- PO(OMe)3 adsorbed on α-cristobalite SiO2(101) with 4.9 single silanols per nm², intact molecule, surface coverage 0.61 nm^-2: rev-vdW-DF2//r2SCAN+rVV10 (remark: the same calculation in r2SCAN+rVV10 missed its lab check) E_slab+ads − E_slab − E_ads,free -0.96 eV
- (3-aminopropyl)triethoxysilane adsorbed on amorphous Al2O3 with 7.2 OH per nm², intact molecule, surface coverage 0.45 nm^-2: rev-vdW-DF2//r2SCAN+rVV10 (remark: not checked against measurements; one small patch, and a learned potential made the glass; the surface is metastable, as it has a lower form) E_slab+ads − E_slab − E_ads,free -2.13 eV